tetragonal ScMn4Al8 (space group I4/mmm, no. 139)
functional: r²SCAN
ratio of absorption cross-section to particle volume for a small sphere suspended in water at wavelengths of 400 to 700 nm: 15 μm²/μm³
ratio of absorption cross-section to particle volume for a small sphere suspended in water at wavelengths of 700 to 1350 nm: 4.4 μm²/μm³

rhombohedral In2AsSe (space group R-3m, no. 166)
functional: r²SCAN
ratio of absorption cross-section to particle volume for a small sphere suspended in water at wavelengths of 400 to 700 nm: 7.8 μm²/μm³
ratio of absorption cross-section to particle volume for a small sphere suspended in water at wavelengths of 700 to 1350 nm: 14 μm²/μm³

hexagonal Y3Mg3IrZn2 (space group P-62m, no. 189)
functional: r²SCAN
ratio of absorption cross-section to particle volume for a small sphere suspended in water at wavelengths of 400 to 700 nm: 26 μm²/μm³
ratio of absorption cross-section to particle volume for a small sphere suspended in water at wavelengths of 700 to 1350 nm: 5.9 μm²/μm³

hexagonal Ca3CuGa3Si2 (space group P-62m, no. 189)
functional: r²SCAN
ratio of absorption cross-section to particle volume for a small sphere suspended in water at wavelengths of 400 to 700 nm: 14 μm²/μm³
ratio of absorption cross-section to particle volume for a small sphere suspended in water at wavelengths of 700 to 1350 nm: 3.9 μm²/μm³

tetragonal SrMg2AuSi (space group I4mm, no. 107)
functional: r²SCAN
ratio of absorption cross-section to particle volume for a small sphere suspended in water at wavelengths of 400 to 700 nm: 16 μm²/μm³
ratio of absorption cross-section to particle volume for a small sphere suspended in water at wavelengths of 700 to 1350 nm: 7.6 μm²/μm³

tetragonal YScAgAu (space group P4mm, no. 99)
functional: r²SCAN
ratio of absorption cross-section to particle volume for a small sphere suspended in water at wavelengths of 400 to 700 nm: 29 μm²/μm³
ratio of absorption cross-section to particle volume for a small sphere suspended in water at wavelengths of 700 to 1350 nm: 8.2 μm²/μm³

rhombohedral Ni3Au2Ga2 (space group R-3m, no. 166)
functional: r²SCAN
ratio of absorption cross-section to particle volume for a small sphere suspended in water at wavelengths of 400 to 700 nm: 22 μm²/μm³
ratio of absorption cross-section to particle volume for a small sphere suspended in water at wavelengths of 700 to 1350 nm: 5.4 μm²/μm³

La5CoSb2 (space group Pbam)
functional: r2SCAN+rVV10
ratio of absorption cross-section to particle volume for a small sphere suspended in water at wavelengths of 400 to 700 nm: 16 μm²/μm³
ratio of absorption cross-section to particle volume for a small sphere suspended in water at wavelengths of 700 to 1350 nm: 7.8 μm²/μm³